Simulation summary

formula, case, functional, remark, Bader charge of Mo (ground state) [e], "Bader charge of Mo (with the core hole, counting its charge) [e]"
Mo(110)-(2×1) with 0.5 ML of O in threefold hollow sites, "surface Mo atom (bonded to H, O and 10 Mo, and to S of the adsorbate; 1.1 Å below the adsorbate-free surface's top heavy atom) beside reacted MeSH (split into CH3S (on Mo) and H (on Mo)), surface coverage 0.89 nm⁻²", r²SCAN on r²SCAN+rVV10 geometries, other products may be lower, 0.65, 0.18